Simulation summary

- BaMgAs2 (space group Fmm2): r²SCAN+rVV10 V/N 27 Å³/atom
- VPt$_{12}$Zn$_3$ intermetallic (space group P4/mmm): DFT-r2SCAN V/N 15 Å³/atom